Simulation summary

compound; space group; system; functional; remark; result
wurtzite-stannite HgCu2SiS4; -; -; DFT (r2SCAN); -; "na 2.853; refractive index nb (E ∥ b) 2.750; index of refraction for c-polarized light 2.913"
tetragonal Cd3BeS4 (cadmium beryllium sulfide); #121; at a temperature of 300 K; DFT (r2SCAN); -; "intragrain lattice thermal conductivity along a for a grain size of 100 nm 3.1 W/(m K); lattice thermal conductivity along the b axis within a single 100 nm grain 3.1 W/(m K); lattice contribution to the thermal conductivity along c within one grain of size 100 nm 2.5 W/(m K)"
trigonal V2O2CN2; #164; at a temperature of 300 K; DFT (r2SCAN); -; "wavenumber below which vibrational modes carry 50% of the heat current 137 cm⁻¹; wavenumber below which vibrational modes carry 90% of the heat current 279 cm⁻¹"
CaPtP2O7; Imma; -; DFT (r2SCAN); without LO-TO splitting; highest Γ-point phonon frequency 1249 cm⁻¹
CeSF; P4/nmm; at 600 K; DFT (r2SCAN); -; "phonon frequency at 50% of cumulative κ_lat (grain size 100 nm) 76 cm⁻¹; phonon frequency at 90% of cumulative κ_lat (grain size 100 nm) 216 cm⁻¹"
monoclinic Pb2GeS4; #14; -; r2SCAN+rVV10 and r2SCAN; -; "electron Fröhlich parameter αe 2.08; Eb (electron polaron) 49 meV; electron polaron effective mass 1.1 mₑ; valence-band Fröhlich constant 2.27; Eb (hole polaron) 54 meV; hole effective mass including the polaron correction 1.4 mₑ"
rhombohedral In4CdAs4S; #160; electron carriers; r2SCAN + SOC; The undoped crystal's own electrons and holes change the coefficient by 10 μV/K or more up to 10¹⁸ per cm³ at 600 K and up to 10¹⁸ at 900 K, and the second set's often at heavier doping and lower temperature too. Those values hang on the gap, and on giving electrons and holes the same relaxation time. r2SCAN usually makes a gap too narrow. HSE06 gives these bands a gap of 0.39 eV; "Seebeck coefficient S at T = 900 K and doping concentration 1e+18 cm⁻³ -113 μV K⁻¹; Seebeck coefficient S at T = 900 K and doping concentration 1e+19 cm⁻³ -104 μV K⁻¹"
AlB2-type TaB2; #191; at a temperature of 600 K; DFT (r2SCAN); -; "100 × F_cubic/F_harmonic at classical thermal displacements 19; percentage share of four-phonon interactions in the scattering of heat-conducting phonons 13; 100 × κC/(κP + κC) 1"